Simulation summary

RPBE predicts that tantalum substituting for cobalt at the coincidence interface between Si-terminated CoSi2(111) and N-terminated WC-type TaN(0001) (one solute atom per 0.86 nm², matched at 7:12 surface cells, rotated by 10.9°, TaN strained by -2.2% and -2.2%) (remark: not checked against measurements; an idealized interface, with no sites tried inside the TaN; may depend strongly on the coverage; a lower structure may exist; the clean interface may be only metastable; the solute relaxes over 1 Å off that site) has a segregation energy from its most stable form, off the lattice sites beside an empty Co site, in bulk CoSi2 (negative if bound) (most stable site) of -2.97 eV.